m-HfO₂, oxygen–hafnium divacancy (VO–VHf), charge -3, spin 1/2, on the O site with 3 Hf at a mean 2.08 Å, about C1 symmetry, nucleus: O with 3 Hf at 2.05 to 2.11 Å, 2.11 Å from the atom with the most spin by r2SCAN on HSE06 geometries -> quadrupole coupling eQVzz/h of ¹⁷O -1.05 MHz, net spin on the atom (in its Voronoi cell) 0.061 electrons
α-quartz SiO₂, fluorine in an interstitial position next to aluminum substituting for silicon (Fᵢ–Al_{Si}), charge +1, spin 1/2, about C1 symmetry, nucleus: O with 1 Si at 1.66 Å and 1 Al at 1.74 Å, with the most spin by r2SCAN on HSE06 geometries (remark: a lower, rearranged state exists; HSE06, which gave the structure, may spread the hole too far; the sign means little, as η is near 1) -> quadrupole coupling eQVzz/h of ¹⁷O -5.04 MHz
HfZrO4 (Pc), Ge on Hf's site, polar orthorhombic phase, Hf and Zr in alternate (001) planes, charge +1, spin 1/2, about C1 symmetry, nucleus: O with 2 Hf at 2.01 to 2.24 Å and 1 Zr at 2.15 Å, 2.76 Å from the atom with the most spin by r2SCAN on HSE06 geometries -> quadrupole coupling eQVzz/h of ¹⁷O 1.53 MHz, net spin on the atom (in its Voronoi cell) 0.055 electrons
theta-Al2O3 (C2/m), interstitial H, charge 0, spin 1/2, about Cs symmetry, nucleus: O with 4 Al at 1.82 to 2.00 Å, 2.25 Å from the atom with the most spin, mean of 2 alike by r2SCAN on HSE06 geometries (remark: this charge is never the stable one) -> quadrupole coupling eQVzz/h of ¹⁷O -0.83 MHz, net spin on the atom (in its Voronoi cell) 0.028 electrons
InGaZnO₄ (P2/m), gold substituting for gallium (AuGa), Ga and Zn ordered in rows, charge +1, spin 1/2, about Cs symmetry, nucleus: O with 1 Ga at 1.85 Å, 1 Au at 1.99 Å and 1 Zn at 2.04 Å, 3.42 Å from the atom with the most spin, mean of 2 alike by PBEsol on HSE06 geometries (remark: the sign means little, as η is near 1) -> quadrupole coupling eQVzz/h of ¹⁷O -6.68 MHz
wurtzite ZnO, copper substituting for zinc (CuZn), charge 0, spin 1/2, about Cs symmetry, nucleus: O with 1 Cu at 1.89 Å and 3 Zn at 1.99 Å, 1.89 Å from the atom with the most spin by r2SCAN on HSE06 geometries (remark: its structure isn't quite that of the measured centre) -> quadrupole coupling eQVzz/h of ¹⁷O -2.41 MHz, net spin on the atom (in its Voronoi cell) 0.136 electrons
β-Ga₂O₃, interstitial oxygen next to silicon substituting for gallium (Oᵢ–Si_{Ga}), charge 0, spin 1/2, on the Ga site with 4 O at a mean 1.84 Å, about C1 symmetry, nucleus: O with 3 Ga at 1.84 to 1.93 Å, 2.18 Å from the atom with the most spin by r2SCAN on HSE06 geometries (remark: this charge is never the stable one) -> quadrupole coupling eQVzz/h of ¹⁷O 4.47 MHz, net spin on the atom (in its Voronoi cell) 0.123 electrons
cubic Y2O3 (Ia-3), vacancy of Y, charge 0, spin 1/2, on the Y site with 6 O at a mean 2.28 Å, about C2 symmetry, nucleus: O with 1 O at 1.32 Å and 2 Y at 2.57 to 2.61 Å, with the most spin, mean of 2 alike by DD-PBE0 on HSE06 geometries (remark: the sign means little, as η is near 1) -> quadrupole coupling eQVzz/h of ¹⁷O 15.0 MHz
monoclinic ZrO2 (P21/c), interstitial N, charge 0, spin 1/2, about C1 symmetry, nucleus: O with 3 Zr at 2.05 to 2.17 Å, 2.52 Å from the atom with the most spin by r2SCAN on HSE06 geometries (remark: this charge is never the stable one) -> quadrupole coupling eQVzz/h of ¹⁷O -0.72 MHz, net spin on the atom (in its Voronoi cell) 0.051 electrons